Calculated properties

## rhombohedral lanthanum aluminum oxide, aluminum–oxygen divacancy (VAl–VO)
hybrid DFT (HSE06) results
remark: the host may rearrange around v_Al–v_O(+3); the host may rearrange around v_Al–v_O(+2); a level of v_Al–v_O may be missing
transition level above valence band (+3/+2): 0.47 eV
transition level below conduction band (+3/+2): 4.99 eV

## corundum (aluminium oxide), defect pair of chlorine replacing oxygen and hafnium replacing aluminum (ClO–HfAl)
hybrid DFT (HSE06) results
remark: Cl_O–Hf_Al(0) is lower with its parts further apart; the host may rearrange around Cl_O–Hf_Al(-2)
transition level above valence band (0/-2): 7.27 eV
transition level below conduction band (0/-2): 0.84 eV

## ilmenite-type LiNbO3 (R-3), Nb on Li's site
r2SCAN with HSE06 band edges results
remark: further charges may be stable
transition level above valence band (+4/+3): 3.82 eV
transition level below conduction band (+4/+3): 1.68 eV
transition level above valence band (+3/+2): 4.15 eV
transition level below conduction band (+3/+2): 1.35 eV
transition level above valence band (+2/+1): 4.46 eV
transition level below conduction band (+2/+1): 1.04 eV

## Pt₂SnS₆ (C2/m), platinum self-interstitial (Ptᵢ)
r2SCAN+rVV10 with HSE06 band edges results
remark: further charges may be stable
transition level above valence band (+2/0): 0.97 eV
transition level below conduction band (+2/0): 0.96 eV